First-principles data

Crystal; Symmetry; System; Functional; Remark; Result
tetragonal Ti5Mo4Fe; No. 123; -; SevenNet-l3i5 (machine-learned potential); -; heat of formation -0.3 eV per atom
hexagonal LaPdP; No. 194; -; DFT-PBEsol; -; "mean density of states in a window of roughly ±0.2 eV centred on EF 0.325 states/eV per atom; modulus of rigidity (Hill average) 48.59 GPa; Young's modulus E in the Hill approximation 127.7 GPa; elastic stiffness coefficient c11 208.9 GPa; elastic stiffness coefficient c12 97.95 GPa; elastic stiffness coefficient c13 76.20 GPa"
orthorhombic Li3NpS4; No. 69; -; DFT (LDA); -; theoretical VBM–CBM gap 0.0 eV
AgSbGa2S5; -; two-dimensional (2D) nanosheet, -1% in-plane biaxial strain; DFT-PBEsol; -; "E_strained − E_unstrained 1.547 meV/atom; average in-plane stress (tensile positive) -1.536 N/m"
CeBiTe; P4/nmm; -; r2SCAN+SOC; doubtful: the cells may be in different spin or electronic states, so their differences needn't come from the stated change; total magnetic moment per atom 0.3 μB per atom
tetragonal CaIr2In2; No. 139; +1% uniaxial deformation along [001]; DFT-r2SCAN; -; "unit cell dimension a 4.399 angstrom; c lattice constant 11.24 angstrom; mass density 9.989 g cm⁻³; average nearest-neighbor distance ⟨dNN⟩ 2.724 angstrom; shortest Ir–neighbor distance in the first coordination shell 2.421 angstrom; largest Ir–ligand distance in the first coordination shell 2.719 angstrom"
ZrCu2Sn; P63/mmc; -; PET-OMat-S (machine-learned potential); -; "modulus of rigidity (Hill average) 41.05 GPa; Young's modulus E in the Hill approximation 110.1 GPa; elastic stiffness coefficient c11 175.4 GPa; elastic stiffness coefficient c12 121.5 GPa; elastic stiffness coefficient c13 73.02 GPa; elastic stiffness coefficient c33 162.1 GPa"
HfMn2Ni9; P4/mmm; +1.5% uniaxial strain along [100], other dimensions held; DFT-r2SCAN; -; theoretical VBM–CBM gap 0.0 eV
trigonal Nb2CN; No. 164; -0.75% biaxial strain parallel to (10-10); rev-vdW-DF2; -; mean density of states in a window of roughly ±0.4 eV centred on EF 0.396 states/eV per atom
trigonal WSn2S5Se; No. 156; -; r2SCAN+SOC; -; mean density of states in a window of roughly ±0.2 eV centred on EF 0.163 states/eV per atom
Sc3Co2Al4; P-6; spins alternating (0001) planes; DFT-r2SCAN; -; total magnetic moment per atom 0.1 μB per atom
tetragonal Fe4Pt3Ni; No. 139; -; SOGGA11; -; total magnetic moment per atom 1.6 μB per atom
cubic TiMnIrSn; No. 216; -; MACE-MPA-0 (machine-learned potential); -; lowest zone-centre optic mode frequency (negative when imaginary) 148.9 cm⁻¹
hexagonal Nb2Mn3Au; No. 194; -; DFT-PBEsol; without LO-TO splitting; highest-frequency Γ mode without LO–TO splitting 321 cm⁻¹
tetragonal Ta5Os; No. 123; -; MACE-MPA-0 (machine-learned potential); -; "elastic stiffness coefficient c44 77.89 GPa; ν (Hill average) 0.373; polycrystalline longitudinal sound velocity 4.561 km s⁻¹; transverse sound velocity vt of the polycrystalline aggregate 2.050 km s⁻¹; Debye temperature from elastic constants 265.3 K"
tetragonal Ti8NiHg3; No. 123; in the Ti8NiZn3 lattice; HISS; -; mean density of states in a window of roughly ±0.4 eV centred on EF 0.535 states/eV per atom
ZrNi3Ge4; Pm; -; DFT-r2SCAN; -; mean density of states in a window of roughly ±0.2 eV centred on EF 0.444 states/eV per atom
hexagonal La2AuAgSi2; No. 187; -; vdW-DF-cx; doubtful: it includes the strain energy of another functional's geometry; heat of formation -0.7 eV per atom
SrCaAgN; Cmcm; -; SevenNet-l3i5 (machine-learned potential); -; bulk modulus 40 GPa
orthorhombic Mn3CuAl4; No. 47; +2.4% (001) biaxial strain, out-of-plane dimension fixed; DFT-r2SCAN; -; total magnetic moment per atom 1.1 μB per atom
C26H26S2; P-1; -; r2SCAN+D3(BJ); without LO-TO splitting; highest-frequency Γ mode without LO–TO splitting 3190 cm⁻¹
AlGa3S4Cl4; Cm; -; evGW@r2SCAN; -; theoretical direct gap Eg,dir 6.246 eV
monoclinic ErTaO4; No. 13; in the ScTaO4 lattice; DFT-PBEsol; -; "average nearest-neighbor distance ⟨dNN⟩ 1.941 angstrom; average distance from the Er site to its 6 nearest neighbors 2.222 angstrom"
rhombohedral Y4Zn3Ga; No. 166; P = 1 GPa; DFT-r2SCAN; -; mean atomic volume 22 Å³/atom